Simulation summary

r2SCAN molecular dynamics predicts that the recoil ejection of F from the surface of H/Si(111) (initially one H atop each surface Si) with 5.2 × 10¹⁴ cm⁻² of added HF (single trajectory, topmost F bonded to 1 surface Si atom and given 8.741 eV of kinetic energy along the outward normal, 1.15 nm² supercell, T = 0 K) has a kinetic energy of the F along the normal (at 71.68 fs) of 0.80 eV.

r2SCAN molecular dynamics gives the recoil ejection of F from the surface of hydroxylated monoclinic HfO2(001), with 7.6 bridging OH per nm², then modified (OH replaced by F: 0.9 per nm²) (kick along the outward normal to the F atom, which has 2 F-Hf bonds to the surface and lies 0.60 Å below the highest atom, 1.06 nm² cell at 0 K, one trajectory after a recoil of 9.518 eV) (remark: the fragment may still share charge with the slab where its flight was stopped) a kinetic energy of the F along the normal (at 48.25 fs) of 3.32 eV and a kinetic energy of the F along the normal (at 57.25 fs) of 3.07 eV.

r2SCAN molecular dynamics gives the recoil ejection of F from the surface of clean Mo(110) surface after addition of 14.3 F/nm² (PKA: outermost F with 2 F–Mo bonds to the surface, E_PKA = 5.598 eV, direction: outward normal, cell: 0.84 nm², temperature: 0 K, one trajectory) a kinetic energy of the F along the normal (at 7.41 fs) of 4.41 eV, a kinetic energy of the F along the normal (at 16.27 fs) of 2.79 eV, a kinetic energy of the F along the normal (at 25.51 fs) of 1.78 eV, a kinetic energy of the F along the normal (at 39.66 fs) of 1.14 eV and a kinetic energy of the F along the normal (at 56.27 fs) of 0.93 eV.